{"formula": "Ta4PTe4", "sg": "Pbam", "xc": "r2SCAN+rVV10", "volume [Å³/atom]": 26.0}
{"formula": "Mg-Au-Bi compound Mg3Au2Bi", "sg": "P4/mmm, no. 123", "xc": "DFT (PBEsol)", "phonon-limited resistivity at 300 K along the best direction [μΩ cm]": 9.67, "ratio of the highest to the lowest resistivity by direction": 1.75, "phonon-limited resistivity at 77 K by Ziman's formula [μΩ cm]": 2.57, "rise of the phonon-limited resistivity with temperature at 300 K [% per K]": 0.34, "Drude lifetime of the electrons at 300 K [fs]": 7.4, "plasma energy in PBEsol [eV]": 7.64}
{"formula": "CdIn2S4", "sg": "Fd-3m", "case": "temperature: 300", "xc": "Boltzmann equation in PET-MAD, on a structure that the potential relaxed and DFT didn't", "mean lattice thermal conductivity at 300 K by the Boltzmann equation in a learned potential [W/(m K)]": 4.40, "lattice thermal conductivity in its best direction at 300 K by the Boltzmann equation in a learned potential [W/(m K)]": 4.40, "lattice thermal conductivity in its worst direction at 300 K by the Boltzmann equation in a learned potential [W/(m K)]": 4.40, "ratio of the best direction's lattice thermal conductivity to the worst's at 300 K by the Boltzmann equation in a learned potential": 1.00, "mean lattice thermal conductivity with one isotope of each element at 300 K by the Boltzmann equation in a learned potential [W/(m K)]": 4.42, "mean width of the phonons, as a share of their frequency, at 300 K by the Boltzmann equation in a learned potential [%]": 2.4}
{"formula": "rocksalt caesium fluoride", "sg": "Fm-3m, no. 225", "xc": "r2SCAN, of the electrons alone, at long wavelengths", "refractive index": 1.508, "birefringence": 0.000, "expt.": "refractive index 1.478 (291 K)"}